DFT results

Calculations on F substituting for C at the 30° C-core basal Shockley partial in silicon carbide (P63mc) (4H polytype, Burgers vector 1/3⟨1-100⟩, line along ⟨11-20⟩, glide plane (0001), core structure: glide set, with its core atoms paired along the line, one defect per 12.3 Å of line) with HSE06 on r2SCAN geometries (remark: the same calculation in r2SCAN missed its lab check in Si) yield a binding energy to the dislocation (positive if they attract, charge +1) of 3.37 eV and a binding energy to the dislocation (positive if they attract, charge -1) of 5.50 eV.
With HSE06 on r2SCAN geometries, we obtain for B on an interstitial site at the Shockley partial with a 30° angle between Burgers vector and dislocation line in silicon (Fd-3m) (Burgers vector 1/6⟨112⟩, line along ⟨110⟩, glide plane (111), core structure: glide set, with its core atoms paired along the line, one defect per 15.4 Å of line) (remark: the same calculation in r2SCAN missed its lab check) a binding energy to the dislocation (positive if they attract, Fermi level 0.16 eV above the valence band) of 0.80 eV and a binding energy to the dislocation (positive if they attract, Fermi level 1.11 eV above the valence band) of 1.56 eV.
Calculations on N interstitial at the 1/2⟨110⟩ edge dislocation in metallic rhodium (Fm-3m) (b = 1/2⟨110⟩, line direction ⟨112⟩, slip plane (111), defect spacing of 9.3 Å along the line) with GGA-PBEsol (remark: the same calculation in r2SCAN missed its lab check in other metals) yield a binding energy to the dislocation (positive if they attract) of 1.10 eV.
Calculations on C interstitial at the 1/2⟨111⟩ edge dislocation in tungsten (Im-3m) (b = 1/2⟨111⟩, line direction ⟨112⟩, slip plane (110), defect spacing of 7.7 Å along the line) with RPBE on PBEsol geometries (remark: the same calculation in r2SCAN missed its lab check) yield a binding energy to the dislocation (positive if they attract) of 1.95 eV.
With HSE06 on r2SCAN geometries, we obtain for C substituting for As at the Ga core of a 30° Shockley partial in gallium(III) arsenide (F-43m) (Burgers vector 1/6⟨112⟩, line along ⟨110⟩, glide plane (111), core structure: glide set, with its core atoms paired along the line, one defect per 16.0 Å of line) (remark: the same calculation in r2SCAN missed its lab check in Si; includes the potential of a charged line, which depends on the cell) a binding energy to the dislocation (positive if they attract, Fermi level 0.42 eV above the valence band) of 0.84 eV and a binding energy to the dislocation (positive if they attract, Fermi level 1.27 eV above the valence band) of 0.16 eV.
With RPBE on PBEsol geometries, we obtain for Ta_Ir at the 60° 1/2⟨110⟩ dislocation in iridium (Fm-3m) (b = 1/2⟨110⟩, line direction ⟨110⟩, slip plane (111), defect spacing of 8.1 Å along the line) (remark: the same calculation in r2SCAN missed its lab check in other metals) a binding energy to the dislocation (positive if they attract) of 0.50 eV.
With dielectric-dependent r2SCAN hybrid on r2SCAN geometries, we obtain for Ga_Ge at the 90° Shockley partial in germanium (Fd-3m) (Burgers vector 1/6⟨112⟩, line along ⟨110⟩, glide plane (111), core structure: glide set, with the double-period reconstruction, one defect per 16.1 Å of line) (remark: the same calculation in r2SCAN missed its lab check in Si; an electronic state is unsure) a binding energy to the dislocation (positive if they attract, charge -1) of 0.26 eV.
With dielectric-dependent r2SCAN hybrid on r2SCAN geometries, we obtain for P replacing N at a mixed edge–screw threading dislocation with an a+c Burgers vector in gallium(III) nitride (P63mc) (1/3⟨11-23⟩(1-100) slip system, dislocation line along [0001], lowest-energy core configuration found, 1 defect per 10.4 Å of dislocation length) (remark: the same calculation in r2SCAN missed its lab check in Si; the core shifts or is rebuilt, so it depends on the defects' spacing; may not be converged with the cell's size) a binding energy to the dislocation (positive if they attract, charge 0) of 3.34 eV.
Calculations on Si_Ru at an edge ⟨a⟩ dislocation with a prismatic glide plane in ruthenium metal (P63/mmc) (b = 1/3⟨11-20⟩, line direction [0001], slip plane (1-100), one defect per 8.5 Å of dislocation line) with GGA-PBEsol (remark: the same calculation in r2SCAN missed its lab check in other metals) yield a binding energy to the dislocation (positive if they attract) of 1.53 eV.
Calculations on interstitial O at the 1/2⟨111⟩ edge dislocation in Mo (Im-3m) (Burgers vector 1/2⟨111⟩, line along ⟨112⟩, glide plane (110), one defect per 7.7 Å of line) with GGA-PBEsol (remark: the same calculation in r2SCAN missed its lab check in other metals) yield a binding energy to the dislocation (positive if they attract) of 2.20 eV.
With HSE06 on r2SCAN geometries, we obtain for Mg replacing Al at a mixed edge–screw threading dislocation with an a+c Burgers vector in aluminum nitride (P63mc) (1/3⟨11-23⟩(1-100) slip system, dislocation line along [0001], lowest-energy core configuration found, 1 defect per 10.0 Å of dislocation length) (remark: the same calculation in r2SCAN missed its lab check in Si; may not be converged with the cell's size) a binding energy to the dislocation (positive if they attract, Fermi level 1.35 eV above the valence band) of 2.46 eV and a binding energy to the dislocation (positive if they attract, Fermi level 4.15 eV above the valence band) of 1.24 eV.
Calculations on V on Cu's site at the 1/2⟨110⟩ 60° dislocation in Cu (Fm-3m) (Burgers vector 1/2⟨110⟩, line along ⟨110⟩, glide plane (111), one defect per 7.6 Å of line) with r2SCAN on PBEsol geometries (remark: this method missed its lab check) yield a binding energy to the dislocation (positive if they attract) of 0.17 eV.
With GGA-PBEsol, we obtain for interstitial O at the prismatic ⟨a⟩ edge dislocation in Ti (P63/mmc) (Burgers vector 1/3⟨11-20⟩, line along [0001], glide plane (1-100), one defect per 9.2 Å of line) (remark: the same calculation in r2SCAN missed its lab check in other metals; may be wrong, to judge by measurements) a binding energy to the dislocation (positive if they attract) of 0.11 eV.
With HSE06 on r2SCAN geometries, we obtain for Be replacing Ga at a full screw dislocation in gallium(III) phosphide (F-43m) (Burgers vector 1/2⟨110⟩, line along ⟨110⟩, core structure: glide set, reconstructed with a double period, one defect per 15.4 Å of line) (remark: the same calculation in r2SCAN missed its lab check in Si) a binding energy to the dislocation (positive if they attract, charge -1) of 0.10 eV.
With GGA-PBEsol, we obtain for Hf solute substituting for Al at the edge dislocation with Burgers vector 1/2⟨110⟩ in aluminum (Fm-3m) (b = 1/2⟨110⟩, line direction ⟨112⟩, slip plane (111), defect spacing of 9.8 Å along the line) (remark: the same calculation in r2SCAN missed its lab check) a binding energy to the dislocation (positive if they attract) of 0.15 eV.
Calculations on Ga on P's site at the perfect screw dislocation in InP (F-43m) (Burgers vector 1/2⟨110⟩, line along ⟨110⟩, core structure: glide set, reconstructed with a double period, one defect per 16.7 Å of line) with HSE06 on r2SCAN geometries (remark: the same calculation in r2SCAN missed its lab check in Si) yield a binding energy to the dislocation (positive if they attract, Fermi level 0.55 eV above the valence band) of 1.88 eV and a binding energy to the dislocation (positive if they attract, Fermi level 1.25 eV above the valence band) of 1.33 eV.